Computed values

With transition-state theory on rev-vdW-DF2//r²SCAN+rVV10, we obtain for the etch step PF3(g) → F (on 1 In) + PF2 (on 1 P) (PF3 breaking its P-F bond) on bare InP(110) surface (lateral cell area of 1.47 nm²) (remark: not checked against measurements; the saddle may be that of another motion) a log10 of the rate of passing over the activation barrier in s⁻¹ per available site, gas reactant at 1 Torr, 25 °C of -1.0, a log10 of the rate of passing over the activation barrier in s⁻¹ per available site, gas reactant at 1 Torr, 250 °C of 0.0, a log10 of the rate of passing over the activation barrier in s⁻¹ per available site, gas reactant at 1 Torr, 600 °C of 0.8, a log10 of the surface reaction rate constant in s⁻¹ at 25 °C, from the adsorbed state of 5.4, a log10 of the surface reaction rate constant in s⁻¹ at 250 °C, from the adsorbed state of 8.2 and a log10 of the surface reaction rate constant in s⁻¹ at 600 °C, from the adsorbed state of 9.8. Calculations on O vacancy with added H near the amorphous ZrO2/amorphous SiO2 interface (within non-crystalline ZrO2, 1.2 Å from interface no. 1) with TASK (remark: one site in one model; the passivant doesn't stay bonded at the defect; includes a wider rearrangement of the stack; an unsure charge correction; its depth differs with its charge; the same calculation in HSE06 missed its lab check) yield a Fermi level above the amorphous ZrO2 VBM at which charge states +3 and +1 have equal formation energy of 3.18 eV. Calculations on the reaction Hf-N + HCl → Hf-Cl + H-N of one molecule with one Hf-N bond in amorphous Hf2Si2O5N2 (at one 2.55 Å bond picked as typical, with the attacked Hf bonded to 3 N and 3 O, and the leaving N to 2 Si and 2 Hf at angles of 94°, 97° and 132° to the bond) with PBE0-D3(BJ) on r²SCAN+rVV10 geometries (remark: a learned potential made the glass) yield a computed supercell bandgap at the Γ point prior to insertion of the molecule of 4.85 eV. With r²SCAN ΔSCF on r²SCAN+rVV10 geometries, we obtain for a C atom (in C4H13N2Si; bonded to 3 H and N; one of 4 alike) of the adsorbed product of the step SiH(NMe2)3 → SiH(NMe2)2* + NMe2* on bare wurtzite ZnO(10-10) (coverage 0.75 per nm²) (remark: its lab check passed, but had no case like this; the product may have lower forms) an E_B(C 1s) (adsorbate-free surface E_vac = 0, calibrated to one experimental line) of 291.80 eV. Calculations on lithium at an interstitial site in ZnTe (zinc telluride) (growth conditions chosen to minimise the dopant's formation energy, Li chemical potential -1.23 eV referenced to the element) with r²SCAN+rVV10 with HSE06 band edges (remark: a lower state may be missing; not checked against measurements) yield an E_f(q = +1, E_F = E_VBM) of -0.42 eV and a midgap formation energy of 0.74 eV. Calculations on CH2OH(ads) → HCHO(ads) + H(ads) on Al-terminated NiAl(100) with harmonic transition-state theory on optB88-vdW//rev-vdW-DF2 (remark: the same calculation in rev-vdW-DF2 missed its lab check on barriers) yield a log10 of the forward rate constant in s⁻¹ at 200 °C of 9.8, a log10 of the forward rate constant in s⁻¹ at 300 °C of 10.3, a log10 of the forward rate constant in s⁻¹ at 400 °C of 10.7 and a log10(k_rev/s⁻¹) at 300 °C, per site at unit coverages of 0.3. Calculations on the reaction GaCl3(g) + H* → GaCl2* + HCl(g) (exchange with a surface group; the two bonds swap partners) at a surface Sn atom next to Ge on (2×1) phase of H-covered Ge(001) (2.56 nm² slab cell) with rev-vdW-DF2//r²SCAN+rVV10 (remark: not checked against measurements) yield an activation energy from the adsorbed state of 0.90 eV, a transition-state energy relative to the separated reactants of 0.09 eV and a reverse barrier height with respect to the products in their adsorbed state of 0.54 eV. Calculations on a surface Hf atom (bonded to 6 O, and to Cl of the adsorbate; 1.1 Å below the adsorbate-free surface's top heavy atom) beside intact adsorbed ZrCl4 on bare monoclinic HfO2(001) (coverage 0.95 per nm²) with HSE06 ΔSCF on r²SCAN+rVV10 geometries (remark: its lab check passed, but had no case like this; the surface is metastable, as it has a lower form; partly dissociated, with a bond stretched by over 18%; a bond of the surface opens; less sure for a transition metal in a compound) yield a Hf 4f7/2 binding energy shift relative to the substrate peak of 0.17 eV.